First-principles data

SevenNet-l3i5 (machine-learned potential) gives Ba₃Zn₂Sn₄ in C2/m, No. 12 (+2% biaxial strain in the (001) plane) a strain energy Es of 4.491 meV/atom and an average in-plane stress (σxx + σyy)/2 (tensile > 0) of 1.041 GPa.